First-principles data

r2SCAN meta-GGA run on Mn at the Σ7 (321)[-111] symmetric tilt grain boundary in fcc Cu, one solute atom per 0.96 nm² (remark: not checked against measurements) finished: E_seg^FS (substitutional site in bulk Cu → most stable site on either fracture surface, negative = bound) = -0.16 eV